First-principles data

Q: What does r2SCAN+rVV10 give for neutral Ag_{Cl} in tetragonal PbAgCs₂Cl₆ (I4/m) (40-atom cell, from the pure elements) (remark: doubtful)?
A: The formation energy E_f is 1.77 eV.

Task: estimate the DFT (PBEsol) result for a neutral Ar interstitial in TlAlMo2O8 (P-3m1) (36-atom cell, from the pure elements).
Answer: formation energy E_f 0.96 eV

Q: What does r2SCAN meta-GGA give for neutral V_{Ir} (8-fold site) in tetragonal Al₂InIr₃ (P4/mmm) (24-atom cell, from the pure elements)?
A: The formation energy E_f is 1.84 eV.

Q: What does HSE06 hybrid DFT give for neutral V_{Sc} (site 2 of 2) in monoclinic ScGeSbTe₄ (Cm) (42-atom cell, from the pure elements) (remark: doubtful: it includes the strain energy of another functional's geometry)?
A: The formation energy E_f is 5.12 eV.

Task: estimate the DFT (PBEsol) result for neutral Cᵢ in tetragonal Al₄ZnFe₃ (P4/mmm) (32-atom cell, from the pure elements).
Answer: formation energy E_f 1.22 eV

Task: estimate the DFT (PBEsol) result for a neutral S vacancy (site 4 of 4) in Pb4Sn3S4Se3 (Cm) (42-atom cell, from the pure elements).
Answer: formation energy E_f 2.18 eV

Q: What does rev-vdW-DF2 give for neutral V_{Rh} (next to 8 Rh and 4 Sn) in tetragonal SnRh₆W (P4/mmm) (32-atom cell, from the pure elements) (remark: doubtful: it includes the strain energy of another functional's geometry)?
A: The formation energy E_f is 0.91 eV.

Task: estimate the DFT (PBEsol) result for neutral V_{C} (next to 6 Ti) in trigonal AlNbTiC (P3̄m1) (32-atom cell, from the pure elements).
Answer: formation energy E_f 3.13 eV

Task: estimate the HSE06 hybrid DFT result for neutral Yᵢ in tetragonal BiPd₁₂Y₃ (P4/mmm) (32-atom cell, from the pure elements) (remark: doubtful: it includes the strain energy of another functional's geometry).
Answer: formation energy E_f 4.08 eV

Task: estimate the r2SCAN meta-GGA result for neutral Te_{Se} (site 1 of 3) in trigonal Pt₅S₄Se₃Te₃ (P3m1) (45-atom cell, from the pure elements) (remark: doubtful: it includes the strain energy of another functional's geometry).
Answer: formation energy E_f 0.28 eV

Task: estimate the HSE06 hybrid DFT result for neutral As_{Te} in rhombohedral Sc₈As₃PTe₃ (R3̄m) (30-atom cell, from the pure elements) (remark: doubtful: it includes the strain energy of another functional's geometry).
Answer: formation energy E_f -0.31 eV

Task: estimate the HSE06 hybrid DFT result for neutral Hᵢ in orthorhombic AlGa₄In₂Sb₇ (Imm2) (28-atom cell, from the pure elements) (remark: doubtful: it includes the strain energy of another functional's geometry).
Answer: formation energy E_f 1.71 eV

Task: estimate the r2SCAN+rVV10 result for neutral Ni_{Ge} (site 1 of 5) in monoclinic NiPt₄Ti₅Ge₅ (Cm) (45-atom cell, from the pure elements).
Answer: formation energy E_f 3.46 eV

Task: estimate the DFT (PBEsol) result for neutral V_{O} in cubic FeK₂O₆I (Fm3̄m) (40-atom cell, from the pure elements) (remark: not the ground state).
Answer: formation energy E_f 0.78 eV

Q: What does r2SCAN meta-GGA give for neutral V_{S} (site 5 of 6) in rhombohedral Zn₃Cd₅S₆Te₂ (R3m) (48-atom cell, from the pure elements)?
A: The formation energy E_f is 2.85 eV.

Task: estimate the MS-B86bl result for a neutral Li interstitial in Mn2CrGeS6 (R3) (30-atom cell, from the pure elements) (remark: doubtful: it includes the strain energy of another functional's geometry).
Answer: formation energy E_f -1.70 eV

Q: What does HSE06 hybrid DFT give for neutral Pb_{S} (site 1 of 3) in orthorhombic Pb₈S₇Se (Cmmm) (32-atom cell, from the pure elements) (remark: doubtful: it includes the strain energy of another functional's geometry)?
A: The formation energy E_f is 3.53 eV.

Task: estimate the PET-OMAD-S+D3(BJ) (machine-learned potential) result for neutral V_{Cd} (site 2 of 2) in tetragonal HgCd₄Te₅ (I4̄m2) (30-atom cell, from the pure elements).
Answer: formation energy E_f 1.96 eV

Task: estimate the rMS-RPBEl result for neutral v_{V} in monoclinic VB₃ (C2/m) (24-atom cell, V-rich) (remark: doubtful: it includes the strain energy of another functional's geometry).
Answer: formation energy E_f 4.58 eV

Q: What does PET-OMat-S (machine-learned potential) give for neutral V_{Al} in Heusler AlCu₂Hf (Fm3̄m) (32-atom cell, from the pure elements)?
A: The formation energy E_f is 2.69 eV.

Q: What does SCAN give for neutral Hᵢ in trigonal CdPb₂Se₂Te (P3̄m1) (24-atom cell, from the pure elements) (remark: doubtful: it includes the strain energy of another functional's geometry)?
A: The formation energy E_f is 1.35 eV.

Task: estimate the HSE06 hybrid DFT result for neutral V_{Y} (5-fold site) in rhombohedral Y₈NSe₃S₃ (R3̄m) (30-atom cell, from the pure elements) (remark: doubtful: it includes the strain energy of another functional's geometry).
Answer: formation energy E_f 1.70 eV

Task: estimate the r2SCAN meta-GGA result for a neutral Fr vacancy in FrSbO3 (P-1) (30-atom cell, from the pure elements) (remark: doubtful: the cell isn't fully relaxed).
Answer: formation energy E_f 4.72 eV

Q: What does DFT-LDA give for neutral V_{Ge} (site 2 of 2) in 4H-germanium carbide (32-atom cell, Ge-rich) (remark: doubtful: it includes the strain energy of another functional's geometry)?
A: The formation energy E_f is 6.72 eV.